First-principles data

Ge3La2S6 in R3m, No. 160 / HSE06 hybrid DFT / average DOS within approximately ±0.4 eV of the Fermi level 0.214 states/eV per atom
VZrTaO6 in P4_2nm, No. 102, on the lattice of VRuTaO6 / DFT (PBEsol) / average DOS within approximately ±0.4 eV of the Fermi level 0.299 states/eV per atom / DOS spin polarization near E_F 86.02 % / maximum spin magnetic moment on a single atom 1.331 μB
ordered SnS0.5Te1.5 in P-3m1, No. 164, on the lattice of Mo2STe3 / r2SCAN meta-GGA / average DOS within approximately ±0.4 eV of the Fermi level 0.563 states/eV per atom
ZnVAlO4 in Imma, No. 74 / DFT (PBEsol) / average DOS within approximately ±0.4 eV of the Fermi level 0.343 states/eV per atom / DOS spin polarization near E_F 98.17 % / Hill shear modulus 83.68 GPa / VRH Young's modulus 220.0 GPa / maximum spin magnetic moment on a single atom 1.569 μB / Poisson's ratio (Hill) 0.314
La2AlPtGe2 in Pc, No. 7 / DFT (PBEsol) / average DOS within approximately ±0.4 eV of the Fermi level 0.601 states/eV per atom / maximum zone-centre phonon frequency ω_max of the modelled cell 356.9 cm⁻¹ / alloy formation enthalpy from the I41md parent compounds LaAlGe and LaPtGe 21.84 meV atom⁻¹
BaSr2NbSn2O9 in P3m1 / SCAN (remark: doubtful: a missing or small moment may come from starting with too little spin, or none) / average DOS within approximately ±0.4 eV of the Fermi level 0.368 states/eV per atom
Mg4Co3PtSb4 in P-43m, No. 215 / DFT-LDA / average DOS within approximately ±0.4 eV of the Fermi level 0.765 states/eV per atom
MgMnPt2 in Pmmm, No. 47, +0.75% uniaxial strain along [110] / PBEsol+SOC / average DOS within approximately ±0.4 eV of the Fermi level 0.378 states/eV per atom / maximum spin magnetic moment on a single atom 3.819 μB / largest magnitude of the atomic orbital moment μ_L 0.041 μB
La6As2PSb3 in C2/m, No. 12 / DFT-LDA / average DOS within approximately ±0.4 eV of the Fermi level 0.234 states/eV per atom
FeSn in Cmmm, No. 65 / DFT-LDA / average DOS within approximately ±0.4 eV of the Fermi level 0.811 states/eV per atom / DOS spin polarization near E_F -31.11 % / maximum spin magnetic moment on a single atom 2.287 μB [lab value: FeSn (P6/mmm): ordered moment = 1.55 μB (for Fe, 4.2 K)]
Ta3NbRu2 in Amm2 / HSE06 hybrid DFT / average DOS within approximately ±0.4 eV of the Fermi level 0.595 states/eV per atom / maximum zone-centre phonon frequency ω_max of the modelled cell 250.1 cm⁻¹ / alloy formation enthalpy from the I4/mmm parent compounds Ta2Ru and Nb2Ru -2.998 meV atom⁻¹
Ti2Zr2N in P4/mmm / optPBE-vdW / average DOS within approximately ±0.4 eV of the Fermi level 0.990 states/eV per atom
WCr2 in Fmmm, No. 69 / r2SCAN meta-GGA / average DOS within approximately ±0.4 eV of the Fermi level 0.622 states/eV per atom
Ta2NbAu in P4/mmm, No. 123 / MS1 / average DOS within approximately ±0.4 eV of the Fermi level 0.842 states/eV per atom
ordered CdSn0.5Si0.5Bi2 in I-4, No. 82 / DFT-LDA / average DOS within approximately ±0.4 eV of the Fermi level 0.172 states/eV per atom / Hill shear modulus 16.76 GPa / VRH Young's modulus 44.49 GPa / c11 58.48 GPa / c12 35.90 GPa / c13 35.72 GPa
Au3Ag in Cmmm, No. 65 / HSE06 hybrid DFT / average DOS within approximately ±0.4 eV of the Fermi level 0.255 states/eV per atom
AuCaBi in F-43m, No. 216 / DFT (PBEsol) / average DOS within approximately ±0.4 eV of the Fermi level 0.147 states/eV per atom
Mo5WH6 in P-62m, No. 189 / r2SCAN+SOC / average DOS within approximately ±0.4 eV of the Fermi level 0.430 states/eV per atom / alloy formation enthalpy from the P63/mmc parent compounds WH and MoH 0.526 meV atom⁻¹
Nb3CuAu2Zn6 in Cmmm / BEEF-vdW / average DOS within approximately ±0.4 eV of the Fermi level 0.430 states/eV per atom / alloy formation enthalpy from the P4/mmm parent compounds NbCuZn2 and NbAuZn2 -6.140 meV atom⁻¹
Ti5MoN6 in P-3m1, No. 164 / HISS / average DOS within approximately ±0.4 eV of the Fermi level 0.356 states/eV per atom
BaMgGe in P4/nmm, No. 129 / DFT (PBEsol) / average DOS within approximately ±0.4 eV of the Fermi level 0.188 states/eV per atom
LuScBiTe in P1, No. 1 / HSE06 hybrid DFT / average DOS within approximately ±0.4 eV of the Fermi level 0.423 states/eV per atom / alloy formation enthalpy from the R-3m parent compounds Sc2BiTe and Lu2BiTe 3.247 meV atom⁻¹
PtGe in Imm2, No. 44 / rev-vdW-DF2 / average DOS within approximately ±0.4 eV of the Fermi level 0.456 states/eV per atom / maximum zone-centre phonon frequency ω_max of the modelled cell 260.0 cm⁻¹
NbMo3S4Se2Te2 in P3m1, No. 156 / rVV10 / average DOS within approximately ±0.4 eV of the Fermi level 0.391 states/eV per atom / Hill shear modulus 26.57 GPa / VRH Young's modulus 67.79 GPa / c11 145.2 GPa / c12 56.00 GPa / c13 13.75 GPa
La2Sc3P4As in Imm2, No. 44 / HSE06 hybrid DFT / average DOS within approximately ±0.4 eV of the Fermi level 0.075 states/eV per atom / alloy formation enthalpy from the Immm parent compounds La5P4As and Sc5P4As 133.0 meV atom⁻¹
Sn7SSe5Te in R3m, on the lattice of Ge7SSe5Te / r2SCAN meta-GGA / average DOS within approximately ±0.4 eV of the Fermi level 0.167 states/eV per atom
beta-V2N in P-31m / DFT-LDA / average DOS within approximately ±0.4 eV of the Fermi level 0.625 states/eV per atom
Ga6N2P3As in P3m1, No. 156, +3% biaxial strain in the (0001) plane / r2SCAN-L / average DOS within approximately ±0.4 eV of the Fermi level 0.054 states/eV per atom / energy relative to the unstrained structure 18.54 meV atom⁻¹ / half-trace of the in-plane stress tensor (compression negative) 5.256 GPa
In2Ga3Ge in Pm, No. 6 / DFT (PBEsol) / average DOS within approximately ±0.4 eV of the Fermi level 0.403 states/eV per atom
ordered CaMnSn0.75Ge0.25 in I4mm, No. 107, on the lattice of Sr4Mn4Sn3Ge / HSE06 hybrid DFT / average DOS within approximately ±0.4 eV of the Fermi level 0.284 states/eV per atom / DOS spin polarization near E_F -31.12 % / maximum spin magnetic moment on a single atom 4.599 μB
YZrAs in I4/mmm / BEEF-vdW / average DOS within approximately ±0.4 eV of the Fermi level 0.855 states/eV per atom
CrRh2Sn in I4/mmm, No. 139, +2% uniaxial strain along [110] / HSE06 hybrid DFT / average DOS within approximately ±0.4 eV of the Fermi level 0.341 states/eV per atom / maximum zone-centre phonon frequency ω_max of the modelled cell 253.0 cm⁻¹ / maximum spin magnetic moment on a single atom 3.534 μB / energy relative to the unstrained structure 4.590 meV atom⁻¹ / σ_uniaxial (tensile > 0) 4.567 GPa